First-principles data

germanium (Ge), complex of interstitial fluorine and interstitial oxygen, at the measured lattice, charge -1, atom: Ge with 1 O at 1.79 Å, 1 F at 2.13 Å and 3 Ge at 2.42 to 2.48 Å, 1.8 Å from the defect by DFT (r2SCAN) → Bader charge of Ge (ground state) 0.84 e, change in the Bader charge of Ge (from the perfect crystal) 0.84 e